HfPtS2Se2, freestanding sheet
functional: SCAN
hole eff. mass (directional harmonic avg.): 0.344 mₑ

lithium tantalum niobium oxide Li2TaNbO6 (space group No. 5), +2% (100) biaxial strain
functional: r2SCAN
remark: doubtful
hole eff. mass (directional harmonic avg.): 1.551 mₑ